Simulation summary

Task: estimate the DFT (r2SCAN) result for Be2TeSe [P-4m2].
Answer: Te 5s orbital occupancy per atom 1.4, occupied Te 5s band center relative to the valence band maximum -11.11 eV, Te 5p orbital occupancy per atom 4.1, occupied Te 5p band center relative to the valence band maximum -2.62 eV, Se 4p orbital occupancy per atom 4.3 and occupied Se 4p band center relative to the valence band maximum -3.35 eV

Task: estimate the DFT (r2SCAN) result for ScAlB3 [Cmcm].
Answer: density of states at the Fermi level 0.21 per eV per atom

Task: estimate the DFT (r2SCAN) result for Er₃Cu₄Si₄ [Immm].
Answer: unscreened Drude plasma frequency ħω_p 3.22 eV, lowest bare plasma energy over all polarisations 2.48 eV, energy of the lowest plasmon mode 16.27 eV, total solar absorptance of an opaque surface 51 %, luminous transmittance T_lum for a 10 nm thin film 26 % and spectral extent of optical hyperbolicity 0.00 eV

Task: estimate the DFT (r2SCAN) result for BaZnSi [P6̄m2].
Answer: absorptive part of the interband relative permittivity at 3 eV 15 and absorptive part of the interband relative permittivity at 5 eV 7.5